{"formula": "ZrTa2NbB4", "sg": "Pmm2", "xc": "DFT-HSE06", "calculated bandgap [eV]": 0.00}
{"formula": "Mg1 Te1", "sg": "P4₂/mnm, #136", "case": "at 0.5 GPa", "xc": "DFT (LDA)", "calculated bandgap [eV]": 2.41, "lab value": "Mg1 Te1 (phase not stated) at ambient pressure: band gap = 3.49 eV"}
{"formula": "zinc-blende MnN", "sg": "F-43m", "xc": "HISS", "atomic volume [A^3/atom]": 9.7}
{"formula": "Al2 Sr1 Te4", "sg": "P4/nbm, #125", "xc": "DFT-r2SCAN", "lowest zone-center optical phonon frequency (negative if imaginary) [1/cm]": 42.91, "mean clamped-ion dielectric constant": 6.356, "n∞ (orientational average)": 2.521}